Q: What does PET-MAD-S 1.6 (machine-learned potential) give for the yttrium scandium indium nitride Y4ScInN6 (space group Pm)?
A: The formation energy is -1.67 eV/atom.